Computed values

hexagonal MoS$_{2}$(0001)/GdScO$_{3}$(110) interface by r2SCAN+rVV10 with HSE06 band edges (remark: 4f levels left out) => VBM of MoS$_{2}$ relative to GdScO$_{3}$ 0.377 eV, CBM of MoS$_{2}$ relative to GdScO$_{3}$ -4.46 eV
Fm-3m KH(110) on Pnma YScO3(001) by r2SCAN+rVV10 with HSE06 band edges => VBM of KH relative to YScO$_{3}$ 0.425 eV, CBM of KH relative to YScO$_{3}$ -1.37 eV
Cu$_{2}$GeS$_{3}$(010)/LiC(011) interface by r2SCAN+rVV10 with HSE06 band edges => VBM of Cu$_{2}$GeS$_{3}$ relative to LiC 3.03 eV, CBM of Cu$_{2}$GeS$_{3}$ relative to LiC -0.380 eV
PbS(100)/RuSb$_{2}$(101) interface by r2SCAN+rVV10 with HSE06 band edges => VBM of PbS relative to RuSb$_{2}$ -0.370 eV, CBM of PbS relative to RuSb$_{2}$ -0.449 eV